First-principles data

DFT-r2SCAN run on tetragonal Nb4N3 [I4/mmm], Cd diffusion by exchange with a vacancy, on Nb's site, paired with a vacancy of Nb (remark: this method missed its lab check) finished: activation energy of diffusion at a fixed vacancy concentration = 3.38 eV
RPBE on r²SCAN geometries run on MoC [P-6m2], Fe migration by the vacancy mechanism, on Mo's site, paired with a vacancy of Mo (remark: the same calculation in r2SCAN missed its lab check) finished: activation energy of diffusion at a fixed vacancy concentration = 2.79 eV
optB86b-vdW on r²SCAN geometries run on cubic TaC [Fm-3m], Cd diffusion by exchange with a vacancy, on C's site, paired with a vacancy of C (remark: the same calculation in r2SCAN missed its lab check) finished: activation energy of diffusion at a fixed vacancy concentration = 3.03 eV
PBEsol on r²SCAN geometries run on orthorhombic TiSi2 [Cmcm], Hf diffusion by exchange with a vacancy, on Ti's site, paired with a vacancy of Ti, axes a < c < b (remark: the same calculation in r2SCAN missed its lab check) finished: activation energy of diffusion at a fixed vacancy concentration = 5.68 eV